Simulation summary

With rev-vdW-DF2, we obtain for WSn3S7Se (P3m1) a mean density of states in a window of roughly ±0.4 eV centred on EF of 0.210 states/eV per atom. Calculations on TaNb3P4 (C2) (-1.5% (010) biaxial strain) with PET-OMAD-S (machine-learned potential) yield an E_strain of 7.581 meV/atom and a mean in-plane stress σ∥ (positive = tensile) of -5.140 GPa.